Computed values

Q: What does DFT (r2SCAN) give for orthorhombic In3SbTe2 (space group Immm) (remark: without LO-TO splitting)?
A: The highest Γ-point phonon frequency is 126 cm-1.

Task: estimate the DFT (PBEsol) result for Sr2CuO4 (space group I4/mmm) (at 4 GPa).
Answer: average volume per atom 12.4 A^3/atom

Q: What does PET-MAD-S 1.6 (machine-learned potential) give for orthorhombic Nb8TiHf (space group Cmmm) (under biaxial strain of +1.5% in the (010) plane)?
A: The frequency of the lowest Γ-point optical mode (negative values denote imaginary frequencies) is 32.11 cm-1.

Task: estimate the PET-OMat-S (machine-learned potential) result for monoclinic PbSi3Ge4 (space group Pm).
Answer: incompressibility 58 GPa

Task: estimate the DFT (LDA) result for Cs2SbOF5 (space group I4mm).
Answer: me* 0.86 m0

Task: estimate the DFT (PBEsol) result for rhombohedral ZnNa4AsP (space group R3m).
Answer: incompressibility 24 GPa

Task: estimate the MACE-MPA-0 (machine-learned potential) result for Ba2SrInO (space group P4/mmm).
Answer: average volume per atom 32.3 A^3/atom

Q: What does hybrid DFT (HSE06) give for orthorhombic Zr3La (space group Cmmm)?
A: The formation enthalpy is 0.27 eV atom⁻¹.